Calculated properties

Q: What does r²SCAN+D3(BJ) give for Au2SnBi (P-6m2) (P-6m2 order with 50% unlike pairs) (remark: doubtful: it includes the strain energy of another functional's geometry)?
A: The ΔE vs. P3m1 order is 0.507 meV per atom.

Task: estimate the HSE06 hybrid DFT result for Ta3MoN2 (P-3m1) (P-3m1 order with 12% unlike pairs) (remark: doubtful: it includes the strain energy of another functional's geometry).
Answer: ΔE vs. P3m1 order 3.186 meV per atom

Q: What does r²SCAN+SOC give for Hf3TiBi2As2 (P-3m1) (P-3m1 order with 50% unlike pairs) (remark: doubtful: it includes the strain energy of another functional's geometry)?
A: The ΔE vs. P3m1 order is 0.013 meV per atom.

Task: estimate the HSE06 hybrid DFT result for Zr3TiSb4 (P-3m1) (remark: doubtful: it includes the strain energy of another functional's geometry).
Answer: ΔE vs. P3m1 order 3.269 meV per atom

Q: What does r2SCAN meta-GGA give for Pb5Se4Te (P63/mmc) (remark: doubtful: it includes the strain energy of another functional's geometry)?
A: The ΔE vs. P3m1 order is -0.765 meV per atom.

Task: estimate the optB86b-vdW result for ZrTiVN3 (P-3m1) (P-3m1 order with 0% unlike pairs) (remark: doubtful: it includes the strain energy of another functional's geometry).
Answer: ΔE vs. P3m1 order 5.629 meV per atom